First-principles data

| crystal | space group | system | functional | result |
|---|---|---|---|---|
| NiTeF<sub>2</sub> | R-3m | - | DFT-r2SCAN | MFA critical temperature T<sub>c</sub> 13 K; Curie–Weiss temperature 13 K |
| magnesium selenite (MgSeO<sub>3</sub>) | Pnma | Fe<sub>Mg</sub> defect, defect formation energy minimized over growth conditions | r²SCAN with HSE06 band edges | formation energy (charge +3, Fermi level at VBM) -0.32 eV; formation energy (charge +2, Fermi level at VBM) -0.54 eV; formation energy (charge +1, Fermi level at VBM) -1.02 eV; formation energy (charge 0, Fermi level at VBM) 0.96 eV |
| B-niobium pentoxide | - | V<sub>Nb</sub> defect, defect formation energy minimized over growth conditions | r²SCAN with HSE06 band edges | formation energy (charge -3, Fermi level at VBM) 13.26 eV; formation energy (charge -5, Fermi level at VBM) 17.02 eV |
| KGd(SeO<sub>4</sub>)<sub>2</sub> | P-3m1 | - | r²SCAN with spin–orbit coupling | magnetocrystalline anisotropy coefficient -0.081 MJ/m³; magneto-crystalline anisotropy energy E<sub>MCA</sub> -0.11 meV per magnetic atom |